Simulation summary

PET-MAD-S 1.6 (machine-learned potential) predicts that calcium scandium selenide (CaScSe2) in R-3m has a formation enthalpy of -2.01 eV atom⁻¹.

r2SCAN meta-GGA gives a neutral Mn-on-Cr antisite defect in chromium manganese indium nitride (CrMn2InN) in Cmmm (30-atom cell, chemical potentials of the pure elements) (remark: doubtful: the cell may not be fully relaxed) a formation enthalpy of -0.29 eV.